DFT results

1. orthorhombic Ba4Ce2O7 (Cmce): r2SCAN meta-GGA calculated smallest direct gap 0.62 eV
2. monoclinic Ag2MgGeSe4 (Pc): HSE06 hybrid DFT calculated smallest direct gap 1.73 eV, calculated Eg (with SOC) 1.65 eV
3. monoclinic SbO(PO4) (C2/c): HSE06 hybrid DFT calculated smallest direct gap 4.94 eV
4. orthorhombic Bi3RuO7 (C2221): HSE06 hybrid DFT calculated smallest direct gap 1.04 eV